First-principles data

According to HSE12, a neutral rhodium vacancy defect in Ti2Rh in Cmcm (36 atoms per supercell) has a density of states within about 0.4 eV of the Fermi energy of 0.467 states/eV per atom.
According to HSE06, Sc6P2S3O in P-1 has a density of states within about 0.4 eV of the Fermi energy of 0.305 states/eV per atom.